First-principles data

## triclinic Lu3S8Y [P1, no. 1]
GGA-PBEsol results
V/N: 21 A^3/atom

## BiGaO3 [R-3]
rVV10 results
remark: doubtful: it relaxed to a cell whose proportions differ from the given one's by over 8%
hole effective mass mh* harmonically averaged over directions: 1.283 mₑ
arithmetic mean of the Voigt and Reuss shear moduli: 33.51 GPa
modulus of elasticity (Hill average): 84.34 GPa
elastic stiffness c11: 184.5 GPa
elastic stiffness c12: 79.94 GPa

## tetragonal BaInLiSb2 [I-4m2, no. 119]
GGA-PBEsol results
formation energy from the elements: -0.7 eV/atom

## monoclinic AlNbO4 [C2/m, no. 12], +2% biaxial strain parallel to (001)
PET-MAD-S 1.6+D3(BJ) (machine-learned potential) results
V/N: 12 A^3/atom